We ran HSE06 on a (101) slab of Mg₄ScZn₅ intermetallic (No. 123) (12.8 Å film) and found that its calculated bandgap energy is 0.0 eV.